First-principles data

Formula; Symmetry; System; Functional; Result
ThPtP; P6̄m2; wavelength: 633, thickness: 10; PBEsol, for the best-conducting or the mean polarisation; photon energy at which the interband ε2 reaches 1 for the best-conducting or the mean polarization 0.92 eV
LiY₂Ti₂O₅S₂; Immm; -; r2SCAN, for the best-conducting or the mean polarisation; "photon energy at which the interband ε2 reaches 1 for the best-conducting or the mean polarization 3.00 eV; ħω_p of the lowest plasmon (most conductive polarisation or polarisation average) 1.19 eV"
Li₃TlN; P3m1; -; r2SCAN+rVV10, for the best-conducting or the mean polarisation; "photon energy at which the interband ε2 reaches 1 for the best-conducting or the mean polarization 0.75 eV; ħω_p of the lowest plasmon (most conductive polarisation or polarisation average) 5.20 eV"
Cd₂AuNbF₆; P3̄1m; -; r2SCAN, for the best-conducting or the mean polarisation; "photon energy at which the interband ε2 reaches 1 for the best-conducting or the mean polarization 0.41 eV; ħω_p of the lowest plasmon (most conductive polarisation or polarisation average) 3.32 eV"